First-principles data

1. a-InGaZnO<sub>4</sub> at a low density of 4.75 g/cm³, Ga atom (bonded to 4 O; 3.28 Å from the defect) at interstitial H (charge +1; as a hydroxyl; nearest metals Ga at 2.4 Å, In at 2.7 Å, Ga at 3.3 Å, Zn at 3.5 Å and Ga at 3.7 Å): LAK on r2SCAN geometries (remark: such values missed their lab check; a learned potential made the glass) ⁷¹Ga QCC (C_Q) -8.6 MHz